Crystal	Space group	System	Theory	Relative volume variation [%]
Sr2CeWS6	P4/mmm, No. 123	8 GPa	GGA-PBEsol	-8.631
InGaAl2O6	R3, No. 146	6 GPa	GGA-PBE	-2.861
MgZnO2	R3m	at 4 GPa	GGA-PBEsol	-2.793
Sn2WSiO8	R3m, No. 160	1 GPa	r²SCAN	-1.467
Li2Ag4O3	P-3m1, No. 164	4 GPa	GGA-PBEsol	-4.899
V8CN	P4/mmm, No. 123	3 GPa	GGA-PBE	-1.325
Cd2InSbO2	I4/mmm, No. 139	2.5 GPa	GGA-PBEsol	-2.683
BaSrPt2O6	P-6m2, No. 187	2.5 GPa	r²SCAN	-2.663
SrPbP	P-6m2	at 4 GPa	GGA-PBE	-9.057
ScCdInO4	R3m, No. 160	6 GPa	GGA-PBE	-4.046
Nd2ZnTiO6	P4/mmm, No. 123	10 GPa	GGA-PBEsol	-4.634
ScBiAl2O6	I-42m	at 5 GPa	DFT-LDA	-2.155
Ba2PbZr3O9	P4/mmm, No. 123	10 GPa	GGA-PBEsol	-5.239
Ti	P6/mmm, No. 191	12 GPa	GGA-PBE	-8.747
Cd5Se2Te3	I-4m2	at 3 GPa	GGA-PBE	-6.380
Sr2SnPbO6	P4/mmm, No. 123	2 GPa	GGA-PBE	-1.570